Computed values

[N12] rhombohedral Zr2MoFe3 (R-3m), Ti substituting for Zr, 1 of 12 replaced (remark: doubtful: it includes the strain energy of another functional's geometry): substitution energy = 0.14 eV
[PBEsol] trigonal Hf2TaC2N (P3m1): density of states within about 0.4 eV of the Fermi level = 0.277 states/eV per atom